Computed values

We ran GGA-PBEsol on orthorhombic Mg2ZnSSe2 (100) in Cmc2_1 (18.5 Å slab) and found that its E_vac − E_CBM is 3.56 eV.
When rhombohedral Pb4SO7 in R3 is calculated with OFR2 (remark: doubtful: it includes the strain energy of another functional's geometry), the ΔH_f is -0.74 eV per atom. Experimentally, Pb4SO7 (phase not stated) has a formation enthalpy of -388.8 kcal/mol, or -1.405 eV/atom (298 K).
When orthorhombic Ti2MoWAg6Al6 in Fmmm is calculated with EAM (force field), the compression modulus is 96 GPa.
We ran r²SCAN on the (110) surface of TaMn2Ge in Fm-3m (8.3 Å film) and found that its average distance from each atom to its closest neighbor is 2.612 Å, its separation of the film's two opposite outermost atomic planes is 6.612 Å and its separation of the closest pair of atoms is 2.579 Å.
We ran LDA on orthorhombic Ta-W compound Ta5W in Cmmm and found that its calculated energy gap is 0.00 eV.
We ran GGA-PBEsol on Bi substituting for Sn in Ba3Sn2O7 in I4/mmm (1 in 4) and found that its energy of substitution is 2.57 eV.
We ran Stillinger-Weber (force field) on Cd5SSe2Te2 in Cm and found that its lowest q = 0 optical phonon frequency ν_opt (minus sign if imaginary) is 62.64 cm⁻¹.
We ran r²SCAN on monoclinic Sc6SiSe5 in C2/m and found that its atomic volume is 20.5 Å^3/atom.
When tetragonal zirconium copper silicide (ZrCu2Si2) in I4/mmm is calculated with GGA-PBEsol, the atomic volume is 14.0 Å^3/atom.
When Ir_La (q = 0) in tetragonal LaIrGe2Si in I4mm (supercell size: 25 atoms) is calculated with MVS, the electronic DOS in a window of about ±0.4 eV centered on the Fermi energy is 0.289 states/eV per atom.
When tetragonal Cr-Ru compound Cr3Ru (110) in P4/mmm (6.0 Å slab) is calculated with r²SCAN (remark: doubtful), the surface energy is 2.39 J/m2.
We ran HSE06 on Sn_Te in 2H-WTe2 in P6_3/mmc (substituted fraction x = 1/16) (remark: doubtful: the moment doesn't fit the electron count, so bands are partly filled on this k-mesh) and found that its calculated largest E_g near the Fermi energy is 0.346 eV, its calculated gap between the highest occupied and lowest unoccupied levels is 0.000 eV, its net spin magnetic moment per cell is 0.500 μ_B and its maximum atom-resolved spin moment is 0.086 μ_B. In experiments on WTe2 (1T'), the band gap is 0.06 eV (monolayer, film, epitaxial, approximate, spin-orbit gap, STS and ARPES).
We ran PET-OMat-S (machine-learned potential) on HfZr5Au2N2 in I4/mmm and found that its Voigt–Reuss–Hill shear modulus is 66.89 GPa, its Young's modulus (Voigt–Reuss–Hill average) is 176.2 GPa, its Γ-point frequency of the computational cell's topmost phonon branch is 568.8 cm⁻¹, its Poisson's ratio (Hill) is 0.317, its longitudinal wave velocity of the polycrystalline aggregate is 5.009 km s⁻¹ and its polycrystalline shear wave velocity is 2.591 km s⁻¹.
We ran r²SCAN+rVV10 on hexagonal nickel silicide (Ni2Si) in P-62m and found that its electronic DOS in a window of about ±0.4 eV centered on the Fermi energy is 0.418 states/eV per atom.
When H_i (q = 0) in monoclinic W-Al compound WAl3 in C2/m (supercell size: 32 atoms) is calculated with HSE06, the electronic DOS in a window of about ±0.4 eV centered on the Fermi energy is 0.147 states/eV per atom.
When orthorhombic beryllium zinc sulfide (BeZnS2) in Pmc2_1 is calculated with mTASK, the calculated energy gap is 4.59 eV.